Calculated properties

According to r²SCAN+rVV10, the etch step (*Ge)GeCl3 + HF(g) → *GeH + GeCl3F(g) (HF breaking the last Ge-Ge back bond) on Ge(111) with a single hydrogen atom chemisorbed on each first-layer germanium atom (1.25 nm² cell) has a dipole change Δμ per cell along the outward surface normal (TS minus starting surface) of -0.07 e Å, a Hirshfeld charge of the reacting F in the TS of -0.20 e, a Hirshfeld charge of the reacting H in the TS of 0.01 e and a Δμ per cell along the outward normal (final minus initial surface, any gaseous product removed) of 0.45 e Å.